Simulation summary

Si3Ge (P-4m2) with Bi on 2.08% of the Ge sites (2.5×10²⁰ cm⁻³), ordered alloy, periodic array of neutral dopants, at the undoped r2SCAN lattice, no spin-orbit coupling; TASK on r2SCAN geometries (remark: the same calculation in HSE06 missed its lab check; the sampled k-points may miss some valleys); optical mass of the pristine host at the same free-electron density with compensating jellium: 0.446 m0; unscreened plasma frequency of the undoped host with the same number of electrons in a jellium background: 0.881 eV
Si27C18O45H54 supercell representing low-k OSG (SiCOH) with 2 terminal methyls per 3 Si, one CO2 molecule, at one supercell's bottleneck, with a closest O–H contact of 2.27 Å and its centre 1.95 Å from the nearest atom of the empty host; r2SCAN+rVV10 (remark: not checked against measurements; the glass is a bond-switching model); activation energy of permeability (peak of the lowest-barrier path across the glass, gas-phase reference): -0.10 eV; migration barrier from the lowest-energy site to the highest saddle point on the most favorable path through the glass: 0.38 eV; ZPE correction to the permeation barrier: 0.02 eV
amorphous HfO2 with 6.7 OH per 100 Å² of surface, (cyclopentadienyl)tris(dimethylamido)hafnium adsorbed on a full inhibitor layer of hexafluoroacetylacetone (enol) (bound by Hhfac + OH* → C5HO2F6* + H2O; 2.5 per nm²), 1.19 nm² periodic slab, gas held at 10 Pa; transition-state theory on r2SCAN+rVV10 (remark: not checked against measurements; one patch of a glass that a learned potential made; with estimated vibrations); log10(equilibrium coverage) of the molecularly adsorbed species at 250 °C, as a fraction of sites and with reactions neglected: -8.9
reaction N(CH3)2* + N2H4* → HN(CH3)2* + NH2NH* on the Hf/N-terminated HfN(100) surface; rev-vdW-DF2 (remark: this method missed its lab check; the program warned about an electronic state; a lower minimum lies just before the saddle; the top lies below the separated reactants or products); activation energy relative to the separately adsorbed reactants: -0.31 eV
Si(100)-(2×1), with one H on each dimer atom, carrying the product of Mo(CO)6 → Mo(CO)5* + CO, H2 adsorbed, 1.18 nm² periodic slab, gas held at 10 Pa; transition-state theory on HSE06-D3(BJ)//r2SCAN+rVV10 (remark: not checked against measurements); log10(equilibrium coverage) of the molecularly adsorbed species at 250 °C, as a fraction of sites and with reactions neglected: -6.8
alpha-GeSe, C_{i} center, Δμ_i = 0 for all elements, relative to the elemental phases; HSE (remark: a lower state may be missing; not converged with the cell's size; not checked against measurements); formation energy (charge 0, Fermi level at VBM): 3.72 eV
SiClF adsorbate on a Si/Ti-terminated (131) slab of C54-type TiSi2 (bulk axes a < b < c); RPBE//rev-vdW-DF2 (remark: the same calculation in rev-vdW-DF2 missed its lab check; some starts fell apart, so it may be short-lived); formation energy (gas-phase reference states: HF, SiH4, HCl, H2): -2.67 eV
gas-phase reaction GeCl(OH)⁻ → Ge(OH)⁻ + Cl; ωB97M-V//ωB97X-D3(BJ) (remark: not checked against measurements); 0 K dissociation energy: 4.51 eV
amorphous indium gallium zinc oxide with an atomic ratio of In:Ga:Zn = 3:1:2, O atom (bonded to 3 In and 1 Zn at 1.98 to 2.20 Å), pristine structure from quench run 3; r²SCAN (remark: such values missed their lab check; a learned potential made the glass); ¹⁷O C_Q: 1.18 MHz; quadrupole asymmetry parameter η: 0.86
the gas-phase reaction SiH3(NHtBu) → SiH2 + tBuNH2; PBE0-D3(BJ); absolute wavenumber of the transition state's imaginary normal mode: 1553 cm^-1; d_TS(Si-H), breaking bond: 1.627 Å; d_TS(Si-N), breaking bond: 1.865 Å; r‡(N···H), forming: 1.371 Å
Si40C44H60 model of a-SiC:H at 42 at% H, reaction Si-Si + H2 → Si-H + H-Si of one molecule with one Si-Si bond, at one 2.29 Å bond picked for a low transition state, with the attacked Si bonded to 2 C and 2 Si, and the leaving Si to 1 H, 2 C and 1 Si at angles of 94°, 107° and 116° to the bond; PBE0-D3(BJ) on r2SCAN+rVV10 geometries (remark: not checked against measurements; the glass is a bond-switching model); reactant complex energy with respect to the isolated molecule and the empty glass: 0.05 eV
amorphous InGaZnO4 generated with a cooling rate of 3 K/ps, O atom (bonded to 1 In, 1 Ga and 1 Zn; 3.88 Å from the defect) at an O vacancy (charge 0; the missing O was bonded to 2 In and 1 Zn; nearest metals Zn at 1.6 Å, In at 1.9 Å, In at 1.9 Å, Ga at 3.3 Å and Zn at 3.6 Å); HSE06 on r2SCAN geometries (remark: such values missed their lab check; a learned potential made the glass); ¹⁷O C_Q: 3.34 MHz
F⁻ + GeFCl2⁺ ion-pair channel of gas-phase GeF2Cl2 under electron impact; ωB97M-V//ωB97X-D3(BJ) (remark: not checked against measurements); thermochemical reaction threshold ΔE(0 K): 10.67 eV
the reaction CHOH* → COH* + H* on Si-terminated tetragonal MoSi2(112); harmonic transition-state theory on RPBE//rev-vdW-DF2 (remark: the surface itself rearranges); log10 of the forward rate constant in s⁻¹ at 200 °C: 2.3; log10 of the forward rate constant in s⁻¹ at 300 °C: 4.2; log10 of the forward rate constant in s⁻¹ at 400 °C: 5.6
T-phase (P42/nmc) Hf0.5Zr0.5O2 (112) film with 8 layers of metal ions and vacuum on both sides, orientation referred to a 3.6 Å × 3.6 Å × 5.2 Å cell, cation planes alternately Hf and Zr, 1 surface O replaced 1:1 with NH per 37 Å² on each face; one-shot HSE06 on r2SCAN+rVV10 orbitals and geometries (remark: not checked against measurements; it may have no barrier to the lower form; rough, as the bare film leaves this phase; only metastable); E_sub per O replaced by NH (referenced to the clean slab, NH3 consumed, H2O formed, negative if favored): 1.363 eV
gaseous Cu(CO)⁻, singlet, in loosely held pieces, anion of: carbonylcopper; ωB97M-V//ωB97X-D3(BJ) (remark: a ground state's spin is unsure); ΔE(singlet → triplet) excluding zero-point energy: 0.56 eV